DFT results

## Rb6TlPb8 (R-3)
r2SCAN meta-GGA results
D$_{calc}$: 5.69 g/cc
energy relative to competing phases: 46 meV atom⁻¹
E$_{coh}$ per atom: 2.21 eV/atom
electronic DOS g(E$_F$): 0.12 per eV per atom

## monoclinic magnesium cobalt oxide Mg$_3$Co$_2$O$_6$ (C2/m)
HSE06 hybrid DFT results
calculated minimum direct energy gap: 4.01 eV

## cubic lithium palladium telluride LiPdTe (F$\bar{4}$3m)
r2SCAN meta-GGA results
V/N: 19.8 Å³ per atom

## monoclinic NbSe$_2$Br$_2$ (C2/m)
r²SCAN+rVV10 with independent particles and HSE06's gap results
ε$_∞$ (IPA): 6.90
polarization anisotropy of the absorption onset: 0.90 eV
photovoltaic efficiency limit for an absorber thickness of 500 nm: 20.6 %
abs. coeff. (589 nm): 1.97 per μm

## orthorhombic Ni-Pt-Ga compound Ni$_2$PtGa$_3$ (Cmmm)
phonons alone in PBEsol, at 300 K results
electron mean free path at room temperature: 15.1 nm

## monoclinic sodium lithium vanadium oxide NaLiV$_2$O$_6$ (C2/c)
r²SCAN+rVV10 results
enthalpy of formation: -2.54 eV/atom

## tetragonal copper zinc gallium telluride CuZn$_2$GaTe$_4$ (I$\bar{4}$2m)
DD-r²SCANH with spin-orbit coupling results
calculated band gap: 1.51 eV

## SrCaPb2S4 (P4mm), carriers: both
HSE06 with spin-orbit coupling where it matters results
average electron effective mass: 0.28 mₑ